First-principles data

We ran transition-state theory with Eckart tunneling on CCSD(T)//ωB97X-D3(BJ) on the gas-phase conversion of WH(O)2Cl to WH2(O)2 via protonolysis by H2 with release of HCl (remark: the same calculation in ωB97M-V missed its lab check on rates; its basis overbinds saddles with such heavy atoms, so the barrier is probably too low) and found that its base-10 logarithm of the limiting high-pressure rate constant k_∞ in cm³ molecule⁻¹ s⁻¹ at 100 °C is -31.5, its base-10 logarithm of the limiting high-pressure rate constant k_∞ in cm³ molecule⁻¹ s⁻¹ at 200 °C is -27.4, its base-10 logarithm of the limiting high-pressure rate constant k_∞ in cm³ molecule⁻¹ s⁻¹ at 300 °C is -24.7 and its base-10 logarithm of the limiting high-pressure rate constant k_∞ in cm³ molecule⁻¹ s⁻¹ at 400 °C is -22.8.
We ran transition-state theory with Eckart tunneling on PW6B95-D3(BJ)//ωB97X-D3(BJ) on the gas-phase protonolysis VOCl3 + (CH3)2NNH2 → VO(CH3N(CH3)NH)Cl2 + HCl (remark: the same calculation in ωB97M-V missed its lab check on rates; overstated, as the saddle lies below the reactants) and found that its base-10 logarithm of the limiting high-pressure rate constant k_∞ in cm³ molecule⁻¹ s⁻¹ at 100 °C is -14.9, its base-10 logarithm of the limiting high-pressure rate constant k_∞ in cm³ molecule⁻¹ s⁻¹ at 200 °C is -15.1, its base-10 logarithm of the limiting high-pressure rate constant k_∞ in cm³ molecule⁻¹ s⁻¹ at 300 °C is -15.2 and its base-10 logarithm of the limiting high-pressure rate constant k_∞ in cm³ molecule⁻¹ s⁻¹ at 400 °C is -15.2.
We ran transition-state theory with Eckart tunneling on ωB97M-V//ωB97X-D3(BJ) on the gas-phase ligand exchange Ir(hfac)(CO)2 + Al(CH3)3 → Ir(CH3)(CO)2 + Al(hfac)(CH3)2 (hfac: hexafluoroacetylacetonate) (remark: not checked against measurements; overstated, as the saddle lies below the reactants; the pair may be trapped as a complex) and found that its base-10 logarithm of the limiting high-pressure rate constant k_∞ in cm³ molecule⁻¹ s⁻¹ at 100 °C is -17.0, its base-10 logarithm of the limiting high-pressure rate constant k_∞ in cm³ molecule⁻¹ s⁻¹ at 200 °C is -16.8, its base-10 logarithm of the limiting high-pressure rate constant k_∞ in cm³ molecule⁻¹ s⁻¹ at 300 °C is -16.5 and its base-10 logarithm of the limiting high-pressure rate constant k_∞ in cm³ molecule⁻¹ s⁻¹ at 400 °C is -16.3.
We ran transition-state theory with Eckart tunneling on ωB97M-V//ωB97X-D3(BJ) on the gas-phase reaction of ZrF4 with HN(CH3)2 to form Zr(N(CH3)2)F3 by proton transfer and HF elimination (remark: this method missed its lab check on rates) and found that its base-10 logarithm of the limiting high-pressure rate constant k_∞ in cm³ molecule⁻¹ s⁻¹ at 100 °C is -24.3, its base-10 logarithm of the limiting high-pressure rate constant k_∞ in cm³ molecule⁻¹ s⁻¹ at 200 °C is -21.8, its base-10 logarithm of the limiting high-pressure rate constant k_∞ in cm³ molecule⁻¹ s⁻¹ at 300 °C is -20.1 and its base-10 logarithm of the limiting high-pressure rate constant k_∞ in cm³ molecule⁻¹ s⁻¹ at 400 °C is -19.0.
When the gas-phase MeCp protonolysis MeCpPtMe3 + CH3SH → Pt(CH3S)(CH3)3 + MeCpH (MeCpH: 1-methylcyclopentadiene) is calculated with transition-state theory with Eckart tunneling on PBE0-D3(BJ)//ωB97X-D3(BJ) (remark: the same calculation in ωB97M-V missed its lab check on rates; part of the path wasn't followed, so the barrier may be higher), the base-10 logarithm of the limiting high-pressure rate constant k_∞ in cm³ molecule⁻¹ s⁻¹ at 100 °C is -19.1, the base-10 logarithm of the limiting high-pressure rate constant k_∞ in cm³ molecule⁻¹ s⁻¹ at 200 °C is -18.0, the base-10 logarithm of the limiting high-pressure rate constant k_∞ in cm³ molecule⁻¹ s⁻¹ at 300 °C is -17.5 and the base-10 logarithm of the limiting high-pressure rate constant k_∞ in cm³ molecule⁻¹ s⁻¹ at 400 °C is -17.0.
When the gas-phase oxidative addition Rh(hfac)(CO)2 + H2O -> RhH(hfac)(OH)(CO)2 (hfac = hexafluoroacetylacetonate) (hfac: hexafluoroacetylacetonate) is calculated with transition-state theory with Eckart tunneling on PW6B95-D3(BJ)//ωB97X-D3(BJ) (remark: the same calculation in ωB97M-V missed its lab check on rates; may be far slower at low pressure), the base-10 logarithm of the limiting high-pressure rate constant k_∞ in cm³ molecule⁻¹ s⁻¹ at 100 °C is -38.9, the base-10 logarithm of the limiting high-pressure rate constant k_∞ in cm³ molecule⁻¹ s⁻¹ at 200 °C is -33.4, the base-10 logarithm of the limiting high-pressure rate constant k_∞ in cm³ molecule⁻¹ s⁻¹ at 300 °C is -29.8 and the base-10 logarithm of the limiting high-pressure rate constant k_∞ in cm³ molecule⁻¹ s⁻¹ at 400 °C is -27.2.
We ran transition-state theory with Eckart tunneling on PBE0-D3(BJ)//ωB97X-D3(BJ) on the gas-phase ligand exchange Rh(acac)(cod) + BCl3 → Rh(cod)Cl + BCl2OC(CH3)(CHC(CH3)(O)) (acac: acetylacetonate, cod: 1,5-cyclooctadiene) (remark: not checked against measurements; overstated, as the saddle lies below the reactants) and found that its base-10 logarithm of the limiting high-pressure rate constant k_∞ in cm³ molecule⁻¹ s⁻¹ at 100 °C is -14.6, its base-10 logarithm of the limiting high-pressure rate constant k_∞ in cm³ molecule⁻¹ s⁻¹ at 200 °C is -14.7, its base-10 logarithm of the limiting high-pressure rate constant k_∞ in cm³ molecule⁻¹ s⁻¹ at 300 °C is -14.8 and its base-10 logarithm of the limiting high-pressure rate constant k_∞ in cm³ molecule⁻¹ s⁻¹ at 400 °C is -14.9.
We ran transition-state theory with Eckart tunneling on PW6B95-D3(BJ)//ωB97X-D3(BJ) on the gas-phase protolysis Cu(iPr-amd) + (CH3)2NNH2 → Cu(CH3N(CH3)NH) + HiPr-amd (HiPr-amd: N,N'-diisopropylacetamidine, iPr-amd: N,N'-diisopropylacetamidinate) (remark: the same calculation in ωB97M-V missed its lab check on rates; in ωB97M-V at 300 °C it's limited by the products' separation, so only an upper bound; overstated, as the saddle lies below the reactants) and found that its base-10 logarithm of the limiting high-pressure rate constant k_∞ in cm³ molecule⁻¹ s⁻¹ at 100 °C is -14.2, its base-10 logarithm of the limiting high-pressure rate constant k_∞ in cm³ molecule⁻¹ s⁻¹ at 200 °C is -13.0, its base-10 logarithm of the limiting high-pressure rate constant k_∞ in cm³ molecule⁻¹ s⁻¹ at 300 °C is -12.2 and its base-10 logarithm of the limiting high-pressure rate constant k_∞ in cm³ molecule⁻¹ s⁻¹ at 400 °C is -11.7.
We ran transition-state theory with Eckart tunneling on PBE0-D3(BJ)//ωB97X-D3(BJ) on the reaction Hf(N(CH3)2)4(g) + SiH2Cl2(g) → Hf(N(CH3)2)3(SiHCl2)(g) + HN(CH3)2(g) (remark: not checked against measurements; part of the path wasn't followed, so the barrier may be higher) and found that its base-10 logarithm of the limiting high-pressure rate constant k_∞ in cm³ molecule⁻¹ s⁻¹ at 100 °C is -22.7, its base-10 logarithm of the limiting high-pressure rate constant k_∞ in cm³ molecule⁻¹ s⁻¹ at 200 °C is -21.2, its base-10 logarithm of the limiting high-pressure rate constant k_∞ in cm³ molecule⁻¹ s⁻¹ at 300 °C is -20.2 and its base-10 logarithm of the limiting high-pressure rate constant k_∞ in cm³ molecule⁻¹ s⁻¹ at 400 °C is -19.5.
When the gas-phase insertion MoH2(EtCp)2 + SiF2 → MoH(SiHF2)(EtCp)2 is calculated with transition-state theory with Eckart tunneling on ωB97M-V//ωB97X-D3(BJ) (remark: this method missed its lab check on rates; part of the path wasn't followed, so the barrier may be higher; may be far slower at low pressure), the base-10 logarithm of the limiting high-pressure rate constant k_∞ in cm³ molecule⁻¹ s⁻¹ at 100 °C is -20.3, the base-10 logarithm of the limiting high-pressure rate constant k_∞ in cm³ molecule⁻¹ s⁻¹ at 200 °C is -19.2, the base-10 logarithm of the limiting high-pressure rate constant k_∞ in cm³ molecule⁻¹ s⁻¹ at 300 °C is -18.4 and the base-10 logarithm of the limiting high-pressure rate constant k_∞ in cm³ molecule⁻¹ s⁻¹ at 400 °C is -17.9.
When the gas-phase reaction Hf(MeCp)2(CH3)2 + Si(OH)(CH3)(OSiH3)2 → Hf(OSi(CH3)(OSiH3)2)(MeCp)(CH3)2 + MeCpH (second reactant: a molecular model of a silanol beside a methyl; surface modeled: a low-k organosilicate; MeCpH: 1-methylcyclopentadiene) is calculated with transition-state theory with Eckart tunneling on r²SCAN-D4//ωB97X-D3(BJ) (remark: not checked against measurements; part of the path wasn't followed, so the barrier may be higher), the base-10 logarithm of the limiting high-pressure rate constant k_∞ in cm³ molecule⁻¹ s⁻¹ at 100 °C is -22.4, the base-10 logarithm of the limiting high-pressure rate constant k_∞ in cm³ molecule⁻¹ s⁻¹ at 200 °C is -21.5, the base-10 logarithm of the limiting high-pressure rate constant k_∞ in cm³ molecule⁻¹ s⁻¹ at 300 °C is -20.8 and the base-10 logarithm of the limiting high-pressure rate constant k_∞ in cm³ molecule⁻¹ s⁻¹ at 400 °C is -20.3.
We ran transition-state theory with Eckart tunneling on PW6B95-D3(BJ)//ωB97X-D3(BJ) on the gas-phase protolysis Nb((CH3)3CN)(N(CH3)2)3 + H2O2 → Nb((CH3)3CN)(N(CH3)2)2(OOH) + HN(CH3)2 (remark: the same calculation in ωB97M-V missed its lab check on rates; part of the path wasn't followed, so the barrier may be higher; overstated, as the saddle lies below the reactants) and found that its base-10 logarithm of the limiting high-pressure rate constant k_∞ in cm³ molecule⁻¹ s⁻¹ at 100 °C is -11.9, its base-10 logarithm of the limiting high-pressure rate constant k_∞ in cm³ molecule⁻¹ s⁻¹ at 200 °C is -12.5, its base-10 logarithm of the limiting high-pressure rate constant k_∞ in cm³ molecule⁻¹ s⁻¹ at 300 °C is -12.9 and its base-10 logarithm of the limiting high-pressure rate constant k_∞ in cm³ molecule⁻¹ s⁻¹ at 400 °C is -13.2.
When the gas-phase oxidative addition IrCl(CO)3 + CH3CH2I → Ir(C2H5)ClI(CO)3 is calculated with transition-state theory with Eckart tunneling on r²SCAN-D4//ωB97X-D3(BJ) (remark: the same calculation in ωB97M-V missed its lab check on rates; may be far slower at low pressure; backside and radical paths weren't searched), the base-10 logarithm of the limiting high-pressure rate constant k_∞ in cm³ molecule⁻¹ s⁻¹ at 100 °C is -32.5, the base-10 logarithm of the limiting high-pressure rate constant k_∞ in cm³ molecule⁻¹ s⁻¹ at 200 °C is -28.8, the base-10 logarithm of the limiting high-pressure rate constant k_∞ in cm³ molecule⁻¹ s⁻¹ at 300 °C is -26.4 and the base-10 logarithm of the limiting high-pressure rate constant k_∞ in cm³ molecule⁻¹ s⁻¹ at 400 °C is -24.7.
We ran transition-state theory with Eckart tunneling on ωB97M-V//ωB97X-D3(BJ) on gas-phase silyl group transfer between GeH4 and SiH2Cl2 producing GeH3SiHCl2 and H2 (remark: not checked against measurements) and found that its base-10 logarithm of the limiting high-pressure rate constant k_∞ in cm³ molecule⁻¹ s⁻¹ at 100 °C is -50.0, its base-10 logarithm of the limiting high-pressure rate constant k_∞ in cm³ molecule⁻¹ s⁻¹ at 200 °C is -42.2, its base-10 logarithm of the limiting high-pressure rate constant k_∞ in cm³ molecule⁻¹ s⁻¹ at 300 °C is -37.1 and its base-10 logarithm of the limiting high-pressure rate constant k_∞ in cm³ molecule⁻¹ s⁻¹ at 400 °C is -33.4.
When the gas-phase protolysis GeH4 + HN(CH3)2 → GeH3N(CH3)2 + H2 is calculated with transition-state theory with Eckart tunneling on PW6B95-D3(BJ)//ωB97X-D3(BJ) (remark: the same calculation in ωB97M-V missed its lab check on rates), the base-10 logarithm of the limiting high-pressure rate constant k_∞ in cm³ molecule⁻¹ s⁻¹ at 100 °C is -38.4, the base-10 logarithm of the limiting high-pressure rate constant k_∞ in cm³ molecule⁻¹ s⁻¹ at 200 °C is -33.2, the base-10 logarithm of the limiting high-pressure rate constant k_∞ in cm³ molecule⁻¹ s⁻¹ at 300 °C is -29.7 and the base-10 logarithm of the limiting high-pressure rate constant k_∞ in cm³ molecule⁻¹ s⁻¹ at 400 °C is -27.2.
We ran transition-state theory with Eckart tunneling on ωB97M-V//ωB97X-D3(BJ) on the gas-phase abstraction Hf(CH3O)4 + CH3 → Hf(CH3O)3(HCHO) + CH4 (remark: not checked against measurements) and found that its base-10 logarithm of the limiting high-pressure rate constant k_∞ in cm³ molecule⁻¹ s⁻¹ at 100 °C is -18.0, its base-10 logarithm of the limiting high-pressure rate constant k_∞ in cm³ molecule⁻¹ s⁻¹ at 200 °C is -17.0, its base-10 logarithm of the limiting high-pressure rate constant k_∞ in cm³ molecule⁻¹ s⁻¹ at 300 °C is -16.2 and its base-10 logarithm of the limiting high-pressure rate constant k_∞ in cm³ molecule⁻¹ s⁻¹ at 400 °C is -15.6.
When the gas-phase protolysis Mo(CH2CHCH2)Cp(CO)2 + CH3CH(CH3)OH → Mo(CH3CH(CH3)O)Cp(CO)2 + CH3CHCH2 is calculated with transition-state theory with Eckart tunneling on PBE0-D3(BJ)//ωB97X-D3(BJ) (remark: the same calculation in ωB97M-V missed its lab check on rates), the base-10 logarithm of the limiting high-pressure rate constant k_∞ in cm³ molecule⁻¹ s⁻¹ at 100 °C is -27.4, the base-10 logarithm of the limiting high-pressure rate constant k_∞ in cm³ molecule⁻¹ s⁻¹ at 200 °C is -25.0, the base-10 logarithm of the limiting high-pressure rate constant k_∞ in cm³ molecule⁻¹ s⁻¹ at 300 °C is -23.4 and the base-10 logarithm of the limiting high-pressure rate constant k_∞ in cm³ molecule⁻¹ s⁻¹ at 400 °C is -22.2.
When the gas-phase ligand exchange RuHF4 + SiH4 → RuH2F3 + SiH3F is calculated with transition-state theory with Eckart tunneling on r²SCAN-D4//ωB97X-D3(BJ) (remark: not checked against measurements; needs a change of spin, so may be far slower), the log10 k at 100 °C (quartet path, high-pressure limit, k in cm³ molecule⁻¹ s⁻¹) is -18.2, the log10 k at 200 °C (quartet path, high-pressure limit, k in cm³ molecule⁻¹ s⁻¹) is -17.1, the log10 k at 300 °C (quartet path, high-pressure limit, k in cm³ molecule⁻¹ s⁻¹) is -16.3 and the log10 k at 400 °C (quartet path, high-pressure limit, k in cm³ molecule⁻¹ s⁻¹) is -15.7.
When gas-phase silyl group transfer between Nb(CH3)3Cl2 and Si2H6 producing Nb(SiH3)(CH3)2Cl2 and SiH3CH3 is calculated with transition-state theory with Eckart tunneling on r²SCAN-D4//ωB97X-D3(BJ) (remark: not checked against measurements), the base-10 logarithm of the limiting high-pressure rate constant k_∞ in cm³ molecule⁻¹ s⁻¹ at 100 °C is -35.2, the base-10 logarithm of the limiting high-pressure rate constant k_∞ in cm³ molecule⁻¹ s⁻¹ at 200 °C is -31.2, the base-10 logarithm of the limiting high-pressure rate constant k_∞ in cm³ molecule⁻¹ s⁻¹ at 300 °C is -28.6 and the base-10 logarithm of the limiting high-pressure rate constant k_∞ in cm³ molecule⁻¹ s⁻¹ at 400 °C is -26.7.
We ran transition-state theory with Eckart tunneling on PBE0-D3(BJ)//ωB97X-D3(BJ) on the gas-phase insertion SiHCl3 + GeH2 → GeH3SiCl3 (remark: the same calculation in ωB97M-V missed its lab check on rates; a lower saddle may exist; overstated, as the saddle lies below the reactants; may be far slower at low pressure) and found that its base-10 logarithm of the limiting high-pressure rate constant k_∞ in cm³ molecule⁻¹ s⁻¹ at 100 °C is -10.1, its base-10 logarithm of the limiting high-pressure rate constant k_∞ in cm³ molecule⁻¹ s⁻¹ at 200 °C is -10.8, its base-10 logarithm of the limiting high-pressure rate constant k_∞ in cm³ molecule⁻¹ s⁻¹ at 300 °C is -11.3 and its base-10 logarithm of the limiting high-pressure rate constant k_∞ in cm³ molecule⁻¹ s⁻¹ at 400 °C is -11.6.
We ran transition-state theory with Eckart tunneling on r²SCAN-D4//ωB97X-D3(BJ) on the gas-phase oxidative addition Rh(C2H4)Cp + HF → RhH(C2H4)CpF (remark: the same calculation in ωB97M-V missed its lab check on rates; may be far slower at low pressure) and found that its base-10 logarithm of the limiting high-pressure rate constant k_∞ in cm³ molecule⁻¹ s⁻¹ at 100 °C is -11.9, its base-10 logarithm of the limiting high-pressure rate constant k_∞ in cm³ molecule⁻¹ s⁻¹ at 200 °C is -12.1, its base-10 logarithm of the limiting high-pressure rate constant k_∞ in cm³ molecule⁻¹ s⁻¹ at 300 °C is -12.2 and its base-10 logarithm of the limiting high-pressure rate constant k_∞ in cm³ molecule⁻¹ s⁻¹ at 400 °C is -12.3.
We ran transition-state theory with Eckart tunneling on PBE0-D3(BJ)//ωB97X-D3(BJ) on the bimolecular gas-phase exchange GeH4 + Al(C2H5)3 → GeH3CH2CH3 + AlH(C2H5)2 (remark: not checked against measurements) and found that its base-10 logarithm of the limiting high-pressure rate constant k_∞ in cm³ molecule⁻¹ s⁻¹ at 100 °C is -27.8, its base-10 logarithm of the limiting high-pressure rate constant k_∞ in cm³ molecule⁻¹ s⁻¹ at 200 °C is -24.9, its base-10 logarithm of the limiting high-pressure rate constant k_∞ in cm³ molecule⁻¹ s⁻¹ at 300 °C is -23.0 and its base-10 logarithm of the limiting high-pressure rate constant k_∞ in cm³ molecule⁻¹ s⁻¹ at 400 °C is -21.6.
We ran transition-state theory with Eckart tunneling on ωB97M-V//ωB97X-D3(BJ) on the gas-phase silylation Ti(N(CH3)2)2Cl2 + Si2H6 → Ti(N(CH3)2)2(SiH3)Cl + SiH3Cl (remark: not checked against measurements) and found that its base-10 logarithm of the limiting high-pressure rate constant k_∞ in cm³ molecule⁻¹ s⁻¹ at 100 °C is -39.5, its base-10 logarithm of the limiting high-pressure rate constant k_∞ in cm³ molecule⁻¹ s⁻¹ at 200 °C is -34.6, its base-10 logarithm of the limiting high-pressure rate constant k_∞ in cm³ molecule⁻¹ s⁻¹ at 300 °C is -31.3 and its base-10 logarithm of the limiting high-pressure rate constant k_∞ in cm³ molecule⁻¹ s⁻¹ at 400 °C is -29.0.
We ran transition-state theory with Eckart tunneling on PBE0-D3(BJ)//ωB97X-D3(BJ) (ωB97X-V for some structures) on the gas-phase protolysis Ru(CH3)Cp(CO)2 + HCOOH → Ru(HCOO)(CH3)(CO)2 + CpH (remark: the same calculation in ωB97M-V missed its lab check on rates; part of the path wasn't followed, so the barrier may be higher) and found that its base-10 logarithm of the limiting high-pressure rate constant k_∞ in cm³ molecule⁻¹ s⁻¹ at 100 °C is -34.4, its base-10 logarithm of the limiting high-pressure rate constant k_∞ in cm³ molecule⁻¹ s⁻¹ at 200 °C is -30.3, its base-10 logarithm of the limiting high-pressure rate constant k_∞ in cm³ molecule⁻¹ s⁻¹ at 300 °C is -27.6 and its base-10 logarithm of the limiting high-pressure rate constant k_∞ in cm³ molecule⁻¹ s⁻¹ at 400 °C is -25.6.